La2NiSn4 in Amm2
functional: r²SCAN
bulk modulus: 65 GPa

Sr2AuGa3Sn4 in P-4m2
functional: r²SCAN
bulk modulus: 52 GPa